Task: estimate the RPBE result for a magnesium substitutional on yttrium in YScIn₂N₄ [#47] (1-in-4 replacement).
Answer: theoretical largest energy gap near the Fermi level 0.370 eV and theoretical highest occupied to lowest unoccupied eigenvalue gap 0.000 eV

Task: estimate the PBE+D3(BJ) result for Mg2Hg2S3Se [R3m] (remark: doubtful: it includes the strain energy of another functional's geometry).
Answer: heat of formation -0.8 eV/atom

Q: What does PBEsol+D3 give for the (010) surface of Al2Se3 [Cc] (10.0 Å film)?
A: The ionization potential (IP) is 5.9 eV.

Task: estimate the PBE+D3 result for the 4H-carborundum (10-10) surface (5.3 Å film with H-terminated surfaces).
Answer: electron affinity χ 1.9 eV

Task: estimate the PBE+D3(BJ) result for a sheet of CuClBr [Cm] (3 layers).
Answer: DOS near EF (about ±0.2 eV) 0.779 states/eV per atom

Task: estimate the r²SCAN+D3(BJ)-ATM result for a neutral oxygen vacancy defect (site 3 of 3) in copper(II) metavanadate (CuV₂O₆) [#2] (supercell size: 36 atoms).
Answer: total magnetic moment per cell 2 μ_B and largest on-site spin moment 0.474 μ_B

Q: What does r²SCAN+D3(BJ)-ATM give for Zn substituting for Al in CuAu-ordered AlGaN2 [P-4m2] (1 in 8) (remark: doubtful: the moment doesn't fit the electron count, so bands are partly filled on this k-mesh)?
A: The total magnetic moment per cell is 0.661 μ_B and the largest on-site spin moment is 0.080 μ_B.

Task: estimate the DFT-PBEsol result for the ordered Ta₀.₅Nb₀.₅ (010) surface [#65] (13.9 Å thick film).
Answer: surface formation energy 2.4 J/m2